First-principles data

1. IrRu5Zr6 (Immm): DFT (r2SCAN) plasma frequency 4.31 eV, rms Fermi velocity 5.49 ×10⁵ m/s, resistivity times mean free path 16.2 ×10⁻¹⁶ Ω m², lowest plasma frequency 4.19 eV, highest plasma frequency 4.51 eV, resistivity times mean free path along best axis 14.1 ×10⁻¹⁶ Ω m²
2. Cd3S4Zn (P-43m): DFT (r2SCAN) gap slope with pressure 42.5 meV/GPa, calculated gap slope with log volume -2.74 eV, calculated least direct gap slope with log volume -2.74 eV, hydrostatic bulk modulus 64.5 GPa
3. PtRh2 (P-3m1): DFT (r2SCAN) volume 14 Å³ per atom
4. LaCu2O4 (I41/a): r2SCAN shifted to the HSE06 gap refractive index at long wavelengths 2.60, electronic permittivity 6.77, refractive index at 589 nm 2.91, birefringence at long wavelengths 0.611, birefringence at 589 nm 1.631, onset of direct absorption at 1 per μm 1.77 eV
5. TaSbSe4 (C2/m): r2SCAN+rVV10 shear modulus 23.4 GPa, Young's modulus 56.9 GPa, Poisson ratio 0.22, density 6.69 g/cm³, hydrostatic bulk modulus 26.9 GPa, universal anisotropy index 3.6
6. GaO5SrW (C2/c): r2SCAN+U Neel temperature 25 K, mean field temperature 75 K, Curie Weiss temperature 63 K, magnon bandwidth 78 meV, fastest magnon speed 5.5 km/s, slowest magnon speed 1.5 km/s
7. C3Ca3Cl2 (Cmcm): DFT (r2SCAN) gap slope with pressure -2.1 meV/GPa, calculated gap slope with log volume 0.13 eV, calculated least direct gap slope with log volume -0.15 eV, hydrostatic bulk modulus 61.6 GPa
8. As2SiTe3Y6 (C2/m): r2SCAN+rVV10 absorption of a small sphere in water (400 to 700 nm) 12 μm²/μm³, absorption of a small sphere in water (700 to 1350 nm) 10 μm²/μm³
9. BaCd2 (Imma): DFT (r2SCAN) electrons per atom (filled shells, Ba 5p) 6.0, band centre from the Fermi level (filled shells, Ba 5p) -14.26 eV, electrons per atom (filled shells, Cd 4d) 10, band centre from the Fermi level (filled shells, Cd 4d) -9.03 eV
10. Ca5N2Sn3Sr2 (Cmmm): DFT (r2SCAN) sunlight absorbed by an opaque piece 62 %, daylight through a 10 nm film 35 %, width of hyperbolic range 0.00 eV, mean interband ε2 from 800 to 2500 nm 7.1
11. Fe3NiO24P6Sn2 (R3): r2SCAN+U net moment 0.1 μB per atom
12. BaPu(PO4)2 (C2/m): r2SCAN shifted to the HSE06 gap refractive index at 589 nm (along b) 1.71, refractive index at 589 nm (at 24° from a) 1.73, refractive index at 589 nm (at 28° from c) 1.78
13. La4Rh3Cu (Pmm2): DFT (r2SCAN) nearest neighbours (Rh–Cu) 2.70 Å, nearest neighbours (La–Rh) 2.89 Å
14. CoMnTaTi (F-43m): DFT (r2SCAN) interband ε2 (0.5 eV) 18, interband ε2 (0.75 eV) 20, interband ε2 (1 eV) 27, interband ε2 (1.25 eV) 26, interband ε2 (1.5 eV) 24, interband ε2 (2 eV) 28
15. PaRb3Sc3Te8 (R-3m): r2SCAN+rVV10 energy of formation -1.4 eV per atom
16. RhSr4Zn3 (Pmm2): DFT (r2SCAN) states at the Fermi level 0.60 per eV per atom
17. Ac2FeInO6 (C2/m): r2SCAN+U field gradient Vzz (Ac) -23.5 ×10²¹ V/m², field gradient's asymmetry (Ac) 0.83
18. BaBi2Mg2 (I4/mmm): r2SCAN+rVV10 shear modulus 17.3 GPa, Young's modulus 44.6 GPa, Poisson ratio 0.29, density 6.26 g/cm³, hydrostatic bulk modulus 35.7 GPa, universal anisotropy index 1.2 [measured: BaBi2Mg2 (Al2CaSi2 type, P-3m1): density = 5.95 g/cm³ (X-ray density)]
19. CoFr2O3 (Cmcm): r2SCAN+U electron mass (along c) 6.4 m_e, electron mass (along b) 25 m_e, electron mass (along a) 28 m_e
20. 1T-Se2Sn: r2SCAN+rVV10 shear modulus 20.0 GPa, Young's modulus 50.0 GPa, Poisson ratio 0.25, density 5.82 g/cm³, hydrostatic bulk modulus 25.3 GPa, universal anisotropy index 3.8 [measured: density = 6.01 g/cm³ (trigonal)]
21. AsO4Ta (Pc): DFT (r2SCAN) energy of formation -2.3 eV per atom
22. Ca3Si2Zn4 (C2/m): DFT (r2SCAN) volume 21 Å³ per atom
23. CuAsTe (Pnma): DFT (r2SCAN) field gradient Vzz (Cu) 1.36 ×10²¹ V/m², field gradient's asymmetry (Cu) 0.74, quadrupole coupling size (Cu) 7.22 MHz, highest NQR line (Cu) 3.93 MHz, field gradient Vzz (As) -18.6 ×10²¹ V/m², field gradient's asymmetry (As) 0.16
24. Al3TiZr12 (P4/mmm): DFT (r2SCAN) field gradient Vzz (Ti) -1.63 ×10²¹ V/m², field gradient's asymmetry (Ti) 0.11, quadrupole coupling size (Ti) 9.74 MHz, highest NQR line (Ti) 2.09 MHz